Simulation summary

an O vacancy near the interface of amorphous HfO2 on amorphous SiO2 (model 2), 0.3 Å into the amorphous HfO2 from interface 1
functional: HSE06
remark: one site in one model; a metastable level; this method missed its lab check
defect level (+1/0) above EV of a-HfO2: 2.62 eV